Calculated properties

GGA-PBEsol predicts that Ga4AlAs2Sb3 (Imm2) has an average volume per atom of 26.2 Å^3/atom.